Computed values

With r2SCAN meta-GGA, we obtain for BaN<sub>2</sub>Ti (space group P4/nmm) a bulk modulus of 111 GPa.
Calculations on H<sub>10</sub>N<sub>2</sub>O<sub>6</sub>P<sub>2</sub> (space group Pccn) with r2SCAN+rVV10 yield a hole mass (along a) of 2.7 m_e and a hole mass (along c) of 4.9 m_e.
With HSE06 hybrid DFT, we obtain for Ag<sub>2</sub>BaS<sub>2</sub>Se<sub>2</sub>Si (space group C2) a computed band gap of 1.59 eV.
With r2SCAN+rVV10, we obtain for At<sub>4</sub>CoCs<sub>2</sub> (space group P2<sub>1</sub>/m) a mean Bader charge (Cs) of 0.81 e, a mean Bader charge (Co) of 0.67 e and a mean Bader charge (At) of -0.57 e.
Calculations on B<sub>6</sub>Ba<sub>2</sub>MnO<sub>12</sub> (space group R-3) with r2SCAN+U yield a gap slope with pressure of 7.9 meV/GPa, a computed gap slope with log volume of -0.47 eV, a log moment slope with log volume of 0.00 and a hydrostatic bulk modulus of 58.8 GPa.
With r2SCAN meta-GGA, we obtain for Cu<sub>3</sub>Ga<sub>5</sub>Sr<sub>2</sub> (space group P-4m2) a reflectance (450 nm) of 58 %, a reflectance (550 nm) of 62 %, a reflectance (633 nm) of 65 % and a reflectance (650 nm) of 66 %.
Calculations on BiNiO<sub>8</sub>V<sub>2</sub> (space group P-3m1) with HSE06 hybrid DFT yield a computed least direct gap of 1.73 eV and a computed band gap with spin-orbit coupling of 0.95 eV.
Calculations on Ga<sub>4</sub>Ir<sub>5</sub>Y<sub>2</sub> (space group Fmmm) with r2SCAN meta-GGA yield a mean interband ε2 from 800 to 2500 nm of 45.
Calculations on Cs<sub>2</sub>O<sub>14</sub>Te<sub>2</sub>U<sub>3</sub> (space group P-1) with r2SCAN meta-GGA yield an energy above hull of 0.0 meV/atom, a cohesive energy of 5.52 eV/atom, a density of 5.84 g/cm³ and a formation energy with spin-orbit coupling of -2.579 eV/atom.
Calculations on AuK<sub>5</sub>O<sub>2</sub> (space group Cmcm) with r2SCAN+rVV10 yield a nearest neighbours (K–O) of 2.52 Å and a nearest neighbours (K–Au) of 3.28 Å.
Calculations on PaRb<sub>3</sub>S<sub>6</sub>Sc<sub>2</sub> (space group C2/m) with r2SCAN+rVV10 yield a nearest neighbours (Sc–S) of 2.65 Å, a nearest neighbours (Pa–S) of 2.74 Å and a nearest neighbours (Rb–S) of 3.22 Å.
With r2SCAN meta-GGA, we obtain for Fe<sub>3</sub>Ni<sub>12</sub>Rh (space group P4/mmm) a magnetisation of 1.28 T and a spin polarisation at Fermi level of -63 %.